With RPBE, we obtain for interstitial carbon in the asymmetric Σ75 52.2° grain boundary (3 -4 0)/(2 -11 10) of body-centred cubic molybdenum (site no. 1 of 140 in order of increasing energy from a machine-learning potential, 0.67 solutes per nm²) (remark: not checked against measurements) an E_seg relative to the most stable site in bulk Mo (negative if bound) of -2.14 eV.
With HSE06 on r2SCAN geometries, we obtain for an O atom (bonded to 2 In and 2 Zn; 3.97 Å from the defect) at interstitial H (charge -1; as H on metal; nearest metals Zn at 1.8 Å, Zn at 1.9 Å, In at 2.1 Å, Zn at 2.9 Å and Zn at 3.0 Å) in indium zinc oxide (amorphous, 1 In per 3 Zn) (remark: such values missed their lab check; a learned potential made the glass; usually not the lowest form at this charge; the sign means little, as η is near 1) an oxygen-17 quadrupolar coupling C_Q of 3.17 MHz.
With r2SCAN+rVV10, we obtain for originally adsorbate-free amorphous InGaZnO4 following an uptake of 12.0 HF per nm² (1.16 nm² supercell) (remark: a rebuilt layer, which a real surface needn't reach; from a provisional projection; one patch of a glass that a learned potential made) an initial-state average ICOHP of the back bonds to O left unbroken, for surface Ga that gains 2 added F neighbors of -5.99 eV and an average Ga-O back-bond ICOHP after surface modification (unbroken bonds, surface Ga with 2 added F) of -5.44 eV.
With r2SCAN, we obtain for Co_i diffusion in titanium diboride (TiB2) [P6/mmm, hexagonal] (remark: not checked against measurements) a migration barrier within the (001) plane of 0.22 eV and a migration energy for three-dimensional diffusion of 1.87 eV.
Calculations on ZnMe2 adsorbed on bare Si(100), with buckled dimers (p(2×2)) (coverage 0.85 per nm², reacted: split into ZnCH3 (on Si) and CH3 (on Si), 1 Zn-C bond opened) with r2SCAN+rVV10 (remark: this method missed its lab check) yield a reactive chemisorption energy, gas-phase reference (negative = exothermic) of -2.85 eV.
Calculations on the antipolar Pbca phase of Hf0.5Zr0.5O2 with B substituted on 6.25% of the cation sites and 1.56% of the O sites vacant for charge compensation (stress-free, Hf15Zr15B2O63 SQS supercell, one configuration) with r2SCAN (remark: not checked against measurements) yield a total energy difference with respect to the polar Pca2_1 polymorph of -2.9 meV per formula unit.
With HSE06 + one-dimensional multiphonon theory, we obtain for a N vacancy in aluminum nitride (AlN) (M_tot = 0 μ_B at q = +3, M_tot = 1 μ_B at q = +2) (remark: the repulsion is overstated; such values missed their lab check badly, and real capture can be far faster) a direct MPE hole capture cross section at 300 K (initial charge +2) of 8.3e-23 cm², a direct MPE hole capture cross section at 150 K (initial charge +2) of 2e-24 cm², a direct MPE hole capture cross section at 450 K (initial charge +2) of 4.5e-22 cm², a hole capture coefficient C_p at 300 K by direct multiphonon capture, initial charge state +2 of 7.7e-16 cm³/s and an activation energy of the hole capture cross section near 300 K for charge state +2 of 0.12 eV.
With RPBE//r2SCAN+rVV10, we obtain for the reaction NiH2* → Ni vacancy + NiH2(g) at a top Ni atom (originally bonded to 5 Cl) on NiCl2(10-14) (1.44 nm² supercell) (remark: not checked against measurements; another spin state is close in energy; includes a rearrangement of the surface) an energy required for desorption of the etch product of 2.90 eV.
Calculations on a Ga atom (bonded to 4 O; 3.85 Å from the defect) at an O vacancy holding two H (charge +2; as one H on metal and a hydroxyl; the missing O was bonded to 2 In, 1 Ga and 1 Zn; nearest metals Zn at 2.0 Å, Ga at 2.1 Å, In at 2.5 Å, In at 2.9 Å and Ga at 3.2 Å) in amorphous In-Ga-Zn oxide (In:Ga:Zn = 1:2:1) with HSE06 on r2SCAN geometries (remark: such values missed their lab check; a learned potential made the glass; the sign means little, as η is near 1) yield a ⁷¹Ga C_Q of 18.4 MHz.
Calculations on Co dissolved in rhodium (Rh) [Fm-3m, cubic] with PBEsol on r2SCAN geometries (remark: the same calculation in r2SCAN missed its lab check on differences between solutes) yield an equilibrium activation energy for diffusion by the vacancy mechanism, relative to its most stable site of 3.92 eV.
Calculations on an O atom (bonded to 1 In and 2 Ga at 1.85 to 2.11 Å) in indium gallium oxide (amorphous, 1 In per 1 Ga) (melt-quench model no. 2, without defects) with r2SCAN (remark: such values missed their lab check; a learned potential made the glass) yield an oxygen-17 quadrupolar coupling C_Q of 4.85 MHz and an EFG asymmetry parameter η of 0.52.
With r2SCAN, we obtain for a hydroxyl's H at interstitial H (charge +1) in amorphous In-Ga-Zn oxide (In:Ga:Zn = 3:1:2) (remark: such values missed their lab check, which had only other elements; a learned potential made the glass; some sites aren't minima in HSE06; some sites include a lasting rearrangement of the glass) a size of the quadrupole coupling C_Q of ²H (mean over the 5 sites where its O is bonded to 3 In) of 0.248 MHz.